Calculated properties

Within r2SCAN meta-GGA, BeScAlSe₄ [No. 82] (remark: without LO-TO splitting) is found to have an ω_max(Γ) of 459 1/cm.

Within DFT-LDA, PbZrP₂O₈ [No. 164] is found to have a V/N of 13.7 Å³/atom.

Cu₄Hg₂SiGeS₈ [No. 6] (uniaxial [100] strain of -0.5%) was studied in optB88-vdW, where its computed VBM–CBM gap equals 0.31 eV.

Co₂LiSn [No. 225] (in the Co₂FeSn lattice) was studied in HSE06 hybrid DFT, where its net spin moment equals 0.90 μB per atom.

Ca₄Pd₄MgZn [No. 12] was studied in SOGGA, where its formation energy from the elements equals -0.58 eV/atom.

Within r2SCAN-L, GaSc₂Au [No. 225] (remark: doubtful) is found to have an average v_F of 3.437 10⁵ m/s.

Within DFT (PBEsol), Rb₃KTe₂ [No. 115] is found to have a bulk modulus of 13 GPa.

Within HSE12s, Ti4AsN2S [P-6m2] is found to have a V/N of 12.2 Å³/atom.

Within r2SCAN+D3(BJ), SiCN₂ [No. 31] is found to have an ε_∞ (isotropic average) of 5.123 and a direction-averaged n(0) of 2.263.

K₂Li₂TiSe₄ [No. 21] was studied in r2SCAN+D3(BJ)-ATM, where its computed VBM–CBM gap equals 2.01 eV.

Within DFT (PBEsol), MgCdTe₂ [No. 26] is found to have a frequency of the lowest Γ-point optical mode (negative values denote imaginary frequencies) of 27.11 1/cm, an isotropic average of the lattice thermal conductivity tensor at 300 K of 3.873 W/mK and an isotropic average of the lattice thermal conductivity tensor at 300 K in the absence of isotopic disorder of 3.936 W/mK.

Lu₂BiTe [No. 166] was studied in rVV10+U, where its V/N equals 29.7 Å³/atom.

Within DFT (PBEsol), TaNi [No. 11] is found to have a mean Ta-site bond distance (CN = 14) of 2.842 Å.

Within GW (G0W0 from PBE), LiBeAs [No. 129] (biaxially strained by +1.5% in the (100) plane) is found to have a computed VBM–CBM gap of 1.57 eV.

Within SevenNet-0 (machine-learned potential), Hf₃ZrNi₂Ga₆ [No. 160] is found to have a V/N of 16.0 Å³/atom.

Within r2SCAN+D3(BJ)-ATM, CuAlS2 [P63/mmc] (-1.2% uniaxial strain along [11-20]) is found to have a computed VBM–CBM gap of 1.65 eV. In experiments on unstrained CuAlS2 (chalcopyrite), the band gap is 3.5 eV (approximate).